Compound	Symmetry	System	Method	Result
m-zirconium(IV) oxide	-	Ge<sub>Zr</sub>–Si<sub>Zr</sub> pair, charge -2	DFT-r2SCAN	Bader charge of one O atom 0.5 Å from the defect center -1.50 e; Bader charge of one O atom 2.5 Å from the defect center -1.31 e; Bader charge of one Zr atom 2.6 Å from the defect center 2.64 e; Bader charge of one O atom 2.7 Å from the defect center -1.51 e; avg. Bader charge (2 O sites, 2.8 Å from defect center) -1.31 e; Bader charge of one O atom 2.9 Å from the defect center -1.49 e
monoclinic hafnium(IV) oxide	P2<sub>1</sub>/c	C<sub>O</sub>–Sr<sub>Hf</sub> pair, charge +2, on the O site with 3 Hf at 2.04 to 2.14 Å, atom: O with 1 C at 1.30 Å, 2 Hf at 2.17 to 2.41 Å and 1 Sr at 2.36 Å, 1.3 Å from the defect	DFT-r2SCAN	net Bader charge on O in the ground state -1.32 e; defect-induced change in the Bader charge on oxygen -0.03 e